r2SCAN gives the H$_\text{i}$-Bi$_\text{Ge}$ associate in germanium (at the experimental lattice parameters, charge state 0) a mean Bader charge on 3 Ge atoms at 6.1 Å from the defect centre of -0.01 e.